Mg3VO4 [P2/c] was studied in PBEsol+DMFT, where its largest lasting moment of a d shell in the paramagnet equals 2.908 μB and its largest instantaneous moment of a d shell equals 2.983 μB.
Within DFT-LDA, a neutral selenium vacancy defect (VSe) (next to 1 Hg and 3 Zn) in HgZn2S2Se [P3m1] (periodic cell with 36 atoms) is found to have a computed gap between filled and empty levels of 0.000 eV.